First-principles data

beta-Si3N4, B substitutional on Si paired with a P substitutional on Si, charge -1, spin 1/2, about C1 symmetry, nucleus: N with 1 P at 1.72 Å and 2 Si at 1.74 to 1.75 Å, 1.72 Å from the atom with the most spin / PBEsol on HSE06 geometries (remark: this charge is never the stable one) / ¹⁴N isotropic hyperfine coupling constant: 24.1 MHz / dipolar hyperfine coupling T of ¹⁴N (A∥ = A_iso + 2T): 2.87 MHz / ¹⁴N NQCC: -2.96 MHz / Voronoi spin population of the atom: 0.073 electrons